Simulation summary

DFT (r2SCAN) run on thallium mercury tin selenide (Tl2HgSnSe4) (space group I-42m, No. 121) finished: total magnetic moment per atom = 0.0 μ_B/atom
DFT (r2SCAN) run on silver scandium sulfide (AgScS2) (space group C2, No. 5) finished: density = 4.55 g/cm^3, energy above the convex hull of competing phases = -8 meV/atom, cohesive energy of the solid = 4.63 eV atom⁻¹